Computed values

YScSb2 [Pmmn], (001) surface, 8.4 Å film by DFT-PBEsol → surface energy 1.14 J m⁻²